First-principles data

crystal  symmetry  theory  density [g/cm³]  mean distance to the nearest neighbour [Å]  lattice constant a [Å]  lattice constant b [Å]  lattice constant c [Å]  mean distance from the In site to its 8 nearest neighbours [Å]
LaAg3In2  Cmmm, orthorhombic  r2SCAN  8.450  2.923  5.905  9.813  4.695  2.908